{"formula": "CaP4 (010) surface", "sg": "P21/c", "case": "film thickness 7.7 Å", "xc": "BLYP", "computed Eg^dir [eV]": 0.863}
{"formula": "Tl2Cu2SnSe4 (110) surface", "sg": "Fmm2", "case": "film thickness 8.0 Å", "xc": "HSE06", "computed Eg^dir [eV]": 1.716}